- O vacancy near the interface between monoclinic ZrO2(001) and amorphous SiO2, ZrO2 on top, layer: amorphous SiO2, distance from interface 1: 4.9 Å, bonded atoms: 2 Si: hybrid DFT (HSE06) (remark: one site in one model; a metastable level; this method missed its lab check; includes rebonding) vertical level above valence band of monoclinic ZrO2 (charge +1 to 0) 3.65 eV, relaxation energy after the vertical transition (charge +1 to 0) 2.40 eV, mass-weighted displacement ΔQ between the charge states (+1/0) 4.1 amu^½ Å